DFT results

When Ba3SSe2 in P-3m1 (ε_biax = +2% in the (11-20) plane) is calculated with PBEsol, the mean atomic volume is 35.0 Å3/atom.

We ran r2SCAN on FePt2Pd6 in C2/m and found that its magnetization M is 0.64 μ_B/atom.

When CuCr2S4 (copper thiochromite) in P2/m is calculated with LDA (remark: doubtful: differences from other cells or methods may come from unequal k-meshes, smearings or other settings), the spin polarization near EF is 83.48 %.

We ran r2SCAN on tetragonal potassium niobate (ε_biax = +1% in the (110) plane) and found that its calculated minimum direct band gap is 2.812 eV.

When Sr6N2BiAs in Fm-3m is calculated with mBJ, the electron effective mass m* is 0.30 m0.

We ran vdW-DF-cx on Mo3Pt5 in Pbam and found that its DOS near EF (about ±0.4 eV) is 1.032 states/eV per atom.

We ran PBEsol on WMo2Si2C5 in P3m1 and found that its E_form is 0.34 eV/atom.

When MgZr4In5 in P4/mmm is calculated with HSEsol, the DOS near EF (about ±0.2 eV) is 0.438 states/eV per atom.